First-principles data

At the transition-state theory on r²SCAN+rVV10 (no better than guessing on published processes) level, the initial uptake of tetrakis(dimethylamido)hafnium after the inhibitor bis(dimethylamino)dimethylsilane (100 Pa; a full layer wherever it stays) on clean W(110) vs. SiOCH modelled as methylated a-SiO<sub>2</sub> with 2.8 Si-CH<sub>3</sub>/nm² and 1.4 OH/nm² (under 10 Pa of precursor) (remark: this method missed its lab check on sticking probabilities; first steps on ideal surfaces, not a film's selectivity; one patch of a glass that a learned potential made; the slab may have a lower form; this approach missed its lab check on selectivity; uptake on SiOCH is rough; uptake on W(110) may be too high) shows a log10 of the uptake rate on W(110) over that on SiOCH (150 °C) of -11.4, a log10 of the uptake rate on W(110) over that on SiOCH (250 °C) of -9.5 and a log10 of the uptake rate on W(110) over that on SiOCH (350 °C) of -8.2.